| Crystal | Space group | Functional | Atomic volume [A^3/atom] |
|---|---|---|---|
| MoMn3CoN5 | Cmc21, #36 | r²SCAN | 10 |